DFT results

* Sn2Ru [I4/mcm], (1 0 1) face, 8.5 Å film: PBEsol DOS within ~0.2 eV of EF 0.683 states/eV per atom
* ordered Hf0.25Zr0.75 [P-6m2], (11-20) face, 6.4 Å film: RPBE (remark: doubtful: it includes the strain energy of another functional's geometry) surface energy γ 1.58 J m-2
* ordered ZnTe0.75Se0.25 [P-43m]: PBEsol direction-averaged hole mass mh (harmonic mean) 0.184 m_e, shear modulus (VRH average) 24.64 GPa, Hill-averaged Young's modulus 64.04 GPa, maximum zone-centre phonon frequency ω_max of the modelled cell 190.2 1/cm, ZnTe–ZnSe mixing energy (F-43m endmembers as reference) 16.27 meV per atom, Hill-averaged Poisson ratio 0.299
* Li2O [Fm-3m], (1 1 1) face, 21.4 Å film: PBEsol ionization energy 3.99 eV
* SnGe2SeTe2 [Cm]: PBE (remark: doubtful: the gap is so narrow that the bands may be inverted) average electron effective mass 0.16 m_e
* ordered Na1.25Li0.75O [P-43m]: PBE one-third of the trace of the high-frequency dielectric tensor 3.086, direction-averaged n(0) 1.757, birefringence n∥ − n⊥ relative to the optic axis 0.000
* NiWSi [Amm2], Au dopant on a Ni site (next to 6 Si), 25% Au: vdW-DF-cx DOS within ~0.4 eV of EF 0.619 states/eV per atom
* SnTiS2Se2 [P2/m], isolated sheet, 2 layers: LDA electron work function 6.04 eV
* GeSb2Te4, sheet: HSE06@PBE (remark: doubtful) ionization energy 4.68 eV
* WGeSi, slab cut parallel to the (001) plane, about 12 Å thick ({110} on the underlying tetragonal axes), with Hf for the outermost Ge: PBE DOS within ~0.2 eV of EF 0.913 states/eV per atom
* ordered Si0.5Ge0.5 [R-3m], Ga dopant on a Si site, 1 in 14: WC (remark: doubtful: it includes the strain energy of another functional's geometry) substitution energy E_sub 0.44 eV
* hcp Cu, (10-11) face, 7.9 Å film: PBE average nearest-neighbor distance ⟨dNN⟩ 2.537 Å, slab thickness d between the centres of the outermost atoms 6.106 Å, min. internuclear distance 2.525 Å
* Li2HOI [Pnma], (0 0 1) face, 6.6 Å film: HSE06 calculated smallest valence-to-conduction band gap at the same k-point 4.943 eV
* ZnCsBP2O8 [P-1]: PBE (remark: doubtful: it includes the strain energy of another functional's geometry) heat of formation -2.15 eV atom⁻¹
* WSiC2 [R3m], (11-20) face, 9.3 Å film: r2SCAN electron work function 4.66 eV
* Sb4S4BrI3 [Pm], As dopant on a S site (site 3 of 4), 1 in 8: HSE06 calculated largest eigenvalue gap in the neighborhood of the Fermi level 1.133 eV, calculated energy of the lowest unoccupied state relative to the highest occupied state 0.260 eV, largest on-site spin moment 0.185 Bohr magnetons